{"compound": "Mg2N2Zn", "space_group": "I4/mmm, tetragonal", "system": "-2.4% biaxial strain in the (100) plane", "method": "DFT (LDA)", "energy relative to the unstrained cell [meV/atom]": 15.97, "mean in-plane stress, positive in tension [GPa]": -9.605}
{"compound": "NaO6PbScTi", "space_group": "R3, rhombohedral", "method": "DFT-r2SCAN", "remark": "doubtful", "hole mass (harmonic mean over directions) [m_e]": 1.768}
{"compound": "AuCaLi", "space_group": "Imm2, orthorhombic", "system": "on the lattice of CaAuAg", "method": "DFT-r2SCAN", "mean distance to the nearest neighbour [Å]": 2.869, "mean distance from the Li site to its 10 nearest neighbours [Å]": 3.075}
{"compound": "Hf2NSc", "space_group": "P63/mmc, hexagonal", "method": "PET-OMat-S (machine-learned potential)", "shear modulus (Hill average) [GPa]": 62.29, "Young's modulus (Hill average) [GPa]": 157.7, "elastic constant C11 [GPa]": 222.3, "elastic constant C12 [GPa]": 71.74, "elastic constant C13 [GPa]": 51.40, "elastic constant C33 [GPa]": 217.2}
{"compound": "Ge3Mg4Mn4Si", "space_group": "I4mm, tetragonal", "method": "PBEsol+DMFT", "largest lasting moment of a d shell in the paramagnet [μB]": 2.879, "largest instantaneous moment of a d shell [μB]": 3.198}
{"compound": "Na4Zn", "space_group": "I4/mmm, tetragonal", "method": "DFT-PBEsol", "remark": "doubtful", "density of states within about 0.2 eV of the Fermi level [states/eV per atom]": 0.459}
{"compound": "Au6HgPd", "space_group": "I4/mmm, tetragonal", "method": "DFT-HSE06", "remark": "without LO-TO splitting", "top optical phonon [cm⁻¹]": 139}
{"compound": "Ba3Al3Ge2SbO14", "space_group": "P321", "system": "on the lattice of Ba3Ga3Ge2SbO14", "method": "DFT-PBEsol", "lowest optical phonon at the zone centre (negative if imaginary) [cm⁻¹]": 77.25, "mean electronic relative permittivity": 3.396, "long-wavelength refractive index (mean over directions)": 1.843, "birefringence (extraordinary less ordinary index)": 0.002}
{"compound": "Hg2Rb2SnTe4", "space_group": "C2/m, monoclinic", "method": "HSEsol", "computed band gap [eV]": 0.73}
{"compound": "Cu2Zr3", "space_group": "I4/mmm, tetragonal", "method": "DFT-r2SCAN", "volume [Å³ per atom]": 18.5}
{"compound": "LiYPtSi", "space_group": "F-43m", "method": "r2SCAN50", "volume [Å³ per atom]": 16.2}
{"compound": "Cu2In2STe3", "space_group": "C2, monoclinic", "method": "DFT-PBEsol", "transverse speed of sound in a polycrystal [km/s]": 1.922, "elastic Debye temperature [K]": 213.4}